O6TeZn3 (space group C2/c, No. 15) / r²SCAN / electron effective mass m_e* at 4° to [10−1]: 0.27 m0 / m_e* along b: 0.29 m0 / electron effective mass m_e* at 29° to [101]: 0.30 m0
AlC2InMn4 (space group P-6m2, No. 187) / r²SCAN / shortest Mn–C distance: 1.98 angstrom / shortest Mn–Al distance: 2.69 angstrom / shortest Mn–In distance: 2.86 angstrom
FeLa2O7Sb (space group Imma, No. 74) / HSE06 / calculated smallest valence-to-conduction band separation at the same k-point: 3.67 eV / calculated band-gap energy (incl. SOC): 3.42 eV
LaMg3Ag2 (space group P6/mmm) / r²SCAN / L*: 87 / a*: 1 / b*: 6 / CIELAB chroma C*: 6
Ca5Pd2Ag (space group I4/mcm) / r²SCAN / mean Bader charge on calcium atoms: 1.25 e / mean Bader charge on palladium atoms: -1.96 e / mean Bader charge on silver atoms: -2.27 e
SbSi2Te3Y6 (space group C2/m, No. 12) / r2SCAN+rVV10 / N(E_F) including spin-orbit coupling: 0.20 per eV per atom
Al4Cu2Y3 (space group C2/m, No. 12) / r²SCAN / elastic stiffness C44: 66.5 GPa / elastic stiffness C55: 45.0 GPa / elastic stiffness C66: 62.9 GPa / elastic stiffness C15: -11.5 GPa / elastic stiffness C25: 0.5 GPa / elastic stiffness C35: -17.8 GPa
BLa2Pd6Sn (space group R-3m, No. 166) / r²SCAN / L*: 75 / a*: -2 / b*: 7 / CIELAB chroma C*: 7
Cl6Cr2K (space group P-31m, No. 162) / r2SCAN+U+rVV10 / ΔE_f: -1.56 eV atom⁻¹
SbSe2SnTe (space group P21/m, No. 11) / r2SCAN+rVV10 / bulk modulus: 25 GPa
MgPd2SrZn2 (space group P-3m1, No. 164) / r²SCAN / unscreened free-carrier plasma energy ħω_p: 5.78 eV / minimum unscreened ħω_p over polarizations: 4.11 eV / ħω of the lowest plasmon: 6.62 eV / −Re(ε)/Im(ε) at a wavelength of 633 nm: 0.51 / absorptance averaged over the solar spectrum in the opaque limit: 28 % / daylight transmission at 10 nm thickness: 36 %
P2RhRuY (space group I-4m2, No. 119) / r²SCAN / calculated electronic band gap: 0.00 eV
As2MgPt7 (space group I4/mmm, No. 139) / r²SCAN / unscreened free-carrier plasma energy ħω_p: 5.28 eV / minimum unscreened ħω_p over polarizations: 5.10 eV / ħω of the lowest plasmon: 17.20 eV / −Re(ε)/Im(ε) at a wavelength of 633 nm: 0.11 / absorptance averaged over the solar spectrum in the opaque limit: 37 % / daylight transmission at 10 nm thickness: 19 %
Sr2NiPt2 (space group Immm) / r²SCAN / abs. cross section per particle volume (small sphere in water, 400–700 nm): 19 μm²/μm³ / abs. cross section per particle volume (small sphere in water, 700–1350 nm): 7.0 μm²/μm³
GaIrRhTa (space group I-4m2, No. 119) / r²SCAN / calculated electronic band gap: 0.00 eV
Ag2NbO6Ta (space group P4/mmm, No. 123) / r²SCAN / shortest Nb–O distance: 1.98 angstrom / shortest Ta–O distance: 1.98 angstrom / shortest Ag–O distance: 2.79 angstrom